{"compound": "UGdH₂I₄", "space_group": "#187", "system": "at 300 K", "method": "r2SCAN+rVV10", "median speed of heat-carrying phonons along the lowest-κ direction [km/s]": 1.3, "κ-weighted median phonon lifetime for transport along the least conductive direction [ps]": 88}